* monoclinic hafnium oxide in P21/c, Sn-O pair (Sn_Hf–O_i), C1-symmetric defect with net charge +1: r2SCAN O–O bond length at the defect 1.404 Å, total spin moment m_spin 1 μB
* InGaZnO4 (IGZO) in P2/m, Al-O pair (Al_Ga–O_i), Ga/Zn row ordering, q = 0, point group Cs: HSE06 at r²SCAN's lattice O–O bond length at the defect 1.419 Å, mean Al–O distance (defect Al to 5 O neighbours) 1.847 Å
* amorphous SiO2 bearing 4.1 silicon-bound CH3 groups per square nanometer, O atom (in O2; bonded to O, and to Si of the surface) of reacted O3 (split into CH3O (with CH3 from the slab, with no bond to the surface) and O2 (on C and Si)), surface concentration Γ = 0.69 nm⁻²: r²SCAN+rVV10 (remark: one small patch, and a learned potential made the glass; other products may be lower) bond length d(O-O) 1.48 Å, d(O–Si_surf) 1.66 Å, z coordinate relative to the highest non-hydrogen atom of the slab without adsorbate -0.4 Å
* monoclinic zirconia, Ti-O pair (Ti_Zr–O_i), C1-symmetric defect with net charge 0: PBEsol at r²SCAN's lattice (remark: the structure may be metastable in r2SCAN) O–O bond length at the defect 1.462 Å
* alpha-alumina in R-3c, interstitial O, C1-symmetric defect with net charge +1: HSE06 at r²SCAN's lattice O–O bond length at the defect 1.321 Å